Calculated properties

DFT-r2SCAN run on La4Ni15Br (space group R-3m) finished: formation enthalpy = -0.25 eV/atom
r2SCAN+rVV10 run on Sr4GeTe2 (space group Pbam), (110) surface finished: VBM depth below vacuum = 3.06 eV
DFT-r2SCAN run on tetragonal CuSiP2 (space group I-42d) finished: volume per atom = 17.7 Å3/atom
DFT-r2SCAN run on tetragonal Ti2OTe2 (space group I4/mmm) finished: maximum on-site magnetic moment = 0.49 Bohr magnetons, spontaneous magnetization = 0.00 T, energy gain of the FM state over the most stable alternative spin configuration = -24.3 meV per magnetic atom
r2SCAN, without spin-orbit coupling, at 300 K run on Zn2SnSiP4 (space group I-4) finished: electron effective mass for density of states calculations = 0.47 m0, DOS effective mass m_d* for holes = 1.20 m0
r2SCAN+rVV10 run on cubic Zn15SnTe16 (space group I-43m) finished: formation enthalpy = -0.47 eV/atom
DFT-r2SCAN run on rhombohedral In2Ti2Ta2N3 (space group R-3m) finished: compression modulus = 186 GPa
r2SCAN+rVV10 run on rhombohedral Mo16Se31 (space group R3m), no spin finished: formation enthalpy = -0.71 eV/atom